First-principles data

Rh-Pt-Ga compound Rh3PtGa2 [P2/m]; r²SCAN; lattice constant a 4.536 Å; lattice constant b 2.852 Å; lattice constant c 6.550 Å; density 12.75 g/cm³; mean distance to the nearest neighbour 2.570 Å; β of the conventional cell 98.65 °